When the (10-10) surface of Ba2TiMnSe6 in P-3m1 (18.0 Å film) is calculated with HSE06 hybrid DFT (remark: not the ground state; doubtful: it includes the strain energy of another functional's geometry), the specific surface energy is 0.19 J/m2.